| Crystal | Space group | System | Functional | Remark | Result |
|---|---|---|---|---|---|
| (101) surface of α-cristobalite SiO2 with 4.9 Q³ silanols per nm² | - | reaction O-SiMeCl2* + NH3 → O-SiMeCl(NH2)* + HCl (co-reactant's ligand exchange; following O-H* + SiMeCl3 → O-SiMeCl2* + HCl; the grafted Si is bonded to one O of the surface), 1.63 nm² supercell | HSE06-D3(BJ)//r2SCAN+rVV10 with a CCSD(T) cluster correction | not checked against measurements | reactant adsorption energy (negative if bound) -0.65 eV; E_rxn (non-interacting reactants to non-interacting products) 0.15 eV; ΔE (separated reactants → adsorbed products, before desorption) -0.23 eV; volatile by-product desorption energy 0.38 eV |
| the gas-phase abstraction Hf(N(CH3)2)3Cp + H → Hf(CH3NCH2)(N(CH3)2)2Cp + H2 | - | - | ωB97X-D3(BJ) | - | length of the reacting C–H bond in the first reactant 1.11 Å; Mayer bond order of the reacting C-H bond in the first reactant 0.95; Hf partial charge in the first reactant (Hirshfeld scheme) 0.63 e; net atomic charge on the first reactant's reaction-site C from Hirshfeld population analysis -0.07 e |
| 2H-WSe2 (P63/mmc) with Br on 6.25% of the Se sites (2.0×10²¹ cm⁻³) | - | bulk layered crystal, periodic array of neutral dopants, at the undoped r2SCAN+rVV10 lattice, no spin-orbit coupling | TASK on r2SCAN+rVV10 geometries | not checked against measurements | number of free electrons per dopant atom 1 |
| wurtzite ZnO with 25% Ca on the cation sublattice | - | (0001) thin film under +3% biaxial strain, one quasirandom Zn36Ca12O48 supercell, monodomain state | r2SCAN+rVV10 | not checked against measurements | piezoelectric constant e33 2.09 C/m2; piezoelectric constant e31 -0.43 C/m2; piezoelectric constant e15 -0.30 C/m2; thin-film piezoelectric stress constant e31,f (clamped) -2.13 C/m2 |
| Ti(OiPr)4 adsorbed on fluorinated bixbyite Y2O3(111), with 3.1 bridging F per nm² | - | molecular adsorption, coverage 0.52 nm⁻² | r2SCAN+rVV10 | - | minimum O-Y distance between adsorbate O and surface Y 2.39 Å; minimum Ti-O distance between adsorbate Ti and surface O 1.95 Å; largest Δd(Ti-O) on adsorption 0.134 Å; largest Δd(C-O) on adsorption 0.016 Å |
| non-crystalline In-Zn oxide of metal composition In:Zn = 1:1 | - | O atom (bonded to 3 In and 1 Zn at 2.00 to 2.31 Å), defect-free, melt-quenched sample 7 | r2SCAN with semicore states | such values missed their lab check; a learned potential made the glass | C_Q(¹⁷O) 2.80 MHz |
| substitutional Mn on Ti sites at the (131) twin boundary of C54-TiSi2 | - | substituting on the most compressed Ti site, one solute atom per 0.73 nm², with a the shortest axis and c the longest | r²SCAN | not checked against measurements | energy of the segregated solute minus that of the solute on a substitutional site in bulk TiSi2 0.19 eV |
| dissociation of adsorbed CH3NHCH2CH2N(CH3)CH3 into CH3N(CH3)CH2CH2NCH3* and H* on Al-terminated NiAl(100) | - | - | harmonic transition-state theory on optB88-vdW//rev-vdW-DF2 | the same calculation in rev-vdW-DF2 missed its lab check on barriers | base-10 logarithm of the forward reaction rate constant in s⁻¹ at 200 °C 8.4; base-10 logarithm of the forward reaction rate constant in s⁻¹ at 300 °C 9.3; base-10 logarithm of the forward reaction rate constant in s⁻¹ at 400 °C 10.0; log10 of the reverse rate constant in s⁻¹ at 300 °C, per site at unit coverages 0.8; log₁₀ of the surface reaction probability per collision from the gas phase at 300 °C 0.0 |
| alpha-Al2O3 | R-3c | interstitial vanadium (V, which isn't a vacancy), in the lowest form on its migration path | PBEsol | the supercell may bias an open shell's anisotropy; not checked against measurements | lowest eigenvalue of the elastic dipole tensor in charge state +2, with the Fermi level at the VBM (positive for lattice expansion) 11.0 eV; middle principal elastic dipole moment at charge +2, Fermi level at VBM (sign convention: positive expands the crystal) 11.0 eV; elastic dipole tensor, max. principal value (q = +2, E_F at VBM, > 0 for expansion) 38.0 eV |
| dissociation step *CH3C(O)2CHCO → *CH3C(CH)(O)O + *CO on the (100) facet of Ir | - | - | rev-vdW-DF2 | not checked against measurements | reaction energy with each species adsorbed separately -0.51 eV |
| interstitial H near the interface of HfO2/SiO2 on Si(110) | - | 0.1 Å into the Si from interface 1, the upper (110) face of Si against SiO2, bonded to 1 O at charge +1, bonded to 1 Si at charge -1 | HISS | one site in one model; shallow levels aren't counted; its depth differs with its charge | most stable defect charge state with the Fermi energy at the top of the silicon valence band 1 e; stable charge state at the Si CBM -1 e |
| Al3InP4 | P-43m, No. 215 | In-site C, chemically ordered alloy | r²SCAN | - | number of unpaired electrons (q = +1) 0.0; number of unpaired electrons (q = 0) 1; number of unpaired electrons (q = -1) 0.0; m_loc(C), q = 0, PAW-sphere projection 0.30 Bohr magnetons |
| amorphous In-Zn oxide (In:Zn = 1:5) | - | O atom (bonded to 2 In and 2 Zn; 2.95 Å from the defect) at an O vacancy holding one H (charge +1; as H on metal; the missing O was bonded to 2 In and 2 Zn; nearest metals Zn at 2.0 Å, Zn at 2.0 Å, In at 2.2 Å, In at 2.9 Å and Zn at 3.2 Å) | r²SCAN | such values missed their lab check; a learned potential made the glass; the sign means little, as η is near 1 | C_Q(¹⁷O) -2.48 MHz; quadrupolar asymmetry parameter η_Q 0.94 |
| homogeneous gas reaction RhCl(CO)2 + SiHCl → Rh(SiHCl2)(CO)2 (bond insertion) | - | - | ωB97M-V//ωB97X-D3(BJ) | this method missed its lab check on transition metals' reaction enthalpies; an atom bridges the metal and another atom in the product | ΔH of reaction at 298 K -268.5 kJ mol⁻¹; ΔG of reaction at 100 °C and 1 bar -203.5 kJ mol⁻¹; ΔG of reaction at 200 °C and 1 bar -185.6 kJ mol⁻¹; ΔG of reaction at 300 °C and 1 bar -167.7 kJ mol⁻¹; ΔG of reaction at 400 °C and 1 bar -149.9 kJ mol⁻¹ |
| pristine W(100) | - | one impact of a neutral 25 eV He atom, normal incidence, impact line 0.55 Å from a top W atom and 1.49 Å from another W atom 1.5 Å below the top, slab at 0 K | RPBE molecular dynamics | not checked against measurements; the slab relaxed to another structure in this functional; one trajectory, not a mean | maximum depth d_max of He below the topmost host atom (negative above it) 0.54 Å; peak slab-atom recoil energy 1.35 eV |
| dissociation of adsorbed CH3CH2I into adsorbed C2H5 and I on Pt(111) | - | - | rev-vdW-DF2 | further bonds break past the saddle | transition-state C–I bond length for the bond being broken 2.74 Å; ν‡ (magnitude of the imaginary frequency, fixed slab) 138 cm^-1; Bader charge on the adsorbate in the transition state (net) 0.38 e; zero-point energy correction to the forward activation energy -0.13 eV |